DFT results

crystal & case & theory & remark & isotropic hyperfine parameter A_iso of ¹⁴N [MHz] & axial part b of the ¹⁴N hyperfine interaction (A∥ = a_iso + 2b) [MHz] \\
\hline
AlN & N self-interstitial paired with a Sc-for-Al substitution, charge +1, spin 1, about Cs symmetry, nucleus: N with 1 N at 1.26 Å, 2 Al at 1.91 Å and 1 Sc at 2.44 Å, part of the defect, 1.26 Å from the atom with the most spin & r2SCAN on HSE06 geometries & in a test radical the isotropic part was over 25% off the all-electron value & 17.2 & -9.72 \\